a regular Si atom (as a self-trapping site) near the interface of SiO2 on Si3N4, 5.4 Å into the amorphous Si3N4 from interface 1, at a site bonded to 4 N; DFT-HSE06 (remark: one site in one model; shallow levels aren't counted; the carrier is trapped on other atoms nearby); stable charge with the Fermi level at the VBM of amorphous Si3N4: 0.00 e; stable charge with the Fermi level at the CBM of amorphous Si3N4: -2 e
nitrogen vacancy (V_N) close to the interface between amorphous Al2O3 and amorphous Si3N4, z = 1.8 Å into a-Si3N4 (z = 0 at interface 2), bonding neighbors: 3 Si; TASK (remark: one site in one model; shallow levels aren't counted); stable charge with the Fermi level at the VBM of amorphous Si3N4: 3 e; stable charge with the Fermi level at the CBM of amorphous Si3N4: -1 e